Simulation summary

DFT-PBEsol gives KAlSeS (space group C2) (remark: doubtful: the cell and its end members may not have kept one structure) an energy of mixing from KAlS2 and KAlSe2 in the C2 structure of 5.844 meV/atom.